Compound, Symmetry, measured, Theory, Remark, Energy of formation [eV per atom]
trigonal NbRe₂, P3̄m1, -, MACE-MPA-0 (machine-learned potential), -, 0.1
LiCo6P4, P-6m2, -, DFT-LDA, doubtful: it includes the strain energy of another functional's geometry, -0.8
Gd5Sb2O10Br, C2/m, -, PBE+U, -, -3.2
In4AlAs5, Cm, -, PET-OMAD-S (machine-learned potential), -, -0.2
rhombohedral BaAl₂HfO₆, R32, -, GGA-PBE, -, -2.8
monoclinic VMnP₂S₆, C2, -, r2SCAN+rVV10, doubtful: it includes the strain energy of another functional's geometry, -0.8
trigonal tin dioxide, P3₂21, "SnO2 (tetragonal, P42/mnm): formation enthalpy = -581 kJ/mol (293 K)", GGA-PBEsol, -, -1.4
monoclinic WRe₃STe₇, Pm, -, DFT-LDA, doubtful: it includes the strain energy of another functional's geometry, -0.1
orthorhombic CoFe, Imma, -, r2SCAN+rVV10, doubtful: it includes the strain energy of another functional's geometry, 0.0
Tl3BiF6, Fm-3m, -, SevenNet-l3i5 (machine-learned potential), -, -2.0
BiSb3Te6, Cm, -, PBE+D3(BJ), -, -0.2
H2PbMoO6, R-3, -, GGA-PBE, -, -1.0